Calculated properties

beta-Si3N4 (0001) surface bearing 6.0 NH2 and 6.0 NH per nm², etch step (*N)2(*NH)SiF + HF(g) → (*N)2SiF2···*NH2 (HF adding across the Si-N back bond (to *NH), with a neighbouring group of the surface as the proton's relay), surface unit cell of 1.50 nm² by r²SCAN+rVV10 => zero-point energy change upon adsorption prior to reaction 0.05 eV
bare TiN(100) surface, reaction InMe3 → InMe2* + Me* (dissociative adsorption), surface cell area 1.16 nm² by r²SCAN+rVV10 => ZPE shift of the initial-state adsorption energy (before reaction) 0.01 eV, zero-point vibrational energy (ZPVE) correction to the reaction energy of the product relative to the separated reactants -0.02 eV